First-principles data

Within HSE06 on r²SCAN geometries, a Ga atom (bonded to 4 O; 2.98 Å from the defect) at an O vacancy holding two H (charge +2; as one H on metal and a hydroxyl; the missing O was bonded to 2 Ga and 1 Zn; nearest metals Ga at 1.8 Å, Ga at 1.9 Å, Zn at 2.5 Å, Zn at 3.9 Å and Ga at 3.9 Å) in InGaZnO4 in the amorphous state (remark: such values missed their lab check; a learned potential made the glass) is found to have a quadrupole coupling C_Q of ⁷¹Ga of -20.1 MHz.
Within r2SCAN, a Ga atom (bonded to 5 O; to 4 O without the defect; 3.63 Å from the defect) at an O vacancy (charge +2; the missing O was bonded to 3 Ga; nearest metals Ga at 2.4 Å, Ga at 2.5 Å, Ga at 2.6 Å, Ga at 3.5 Å and Ga at 3.5 Å) in Ga2O3 in the amorphous state (remark: such values missed their lab check; a learned potential made the glass; includes a lasting rearrangement of the glass) is found to have a quadrupole coupling C_Q of ⁷¹Ga of -14.2 MHz and a field-gradient asymmetry η of 0.26.